Simulation summary

Calculations on a neutral iron-on-aluminum antisite defect (next to 10 Fe) in Fe10GaAl5 [C2] (32-atom cell) with r²SCAN (remark: doubtful: the cells may differ in a second way, such as a distortion that only some of them made, so their differences needn't come from the stated change) yield a density of states N(E) averaged over approximately E_F ± 0.4 eV of 0.515 states/eV per atom, a spin polarisation of the electronic states near the Fermi level of -45.08 %, a total magnetic moment per cell of 51.5 μB and a max. atomic spin moment m_s of 2.909 μB.